CdH2SeBr2 in Cmc21; r²SCAN+rVV10; energy of formation -0.49 eV/atom
Ti₄ZnAlN₂ in P-6m2, #187; r2SCAN; electrons per atom (filled shells, N 2p) 4.1; band centre from the Fermi level (filled shells, N 2p) -5.54 eV
CaCu₆Al₆ in Immm, #71; r2SCAN; field gradient Vzz (Ca) -0.31 ×10²¹ V/m²; field gradient's asymmetry (Ca) 0.32; quadrupole coupling size (Ca) 0.303 MHz; highest NQR line (Ca) 0.064 MHz
kesterite copper cobalt tin selenide; r2SCAN; energy of formation -0.35 eV/atom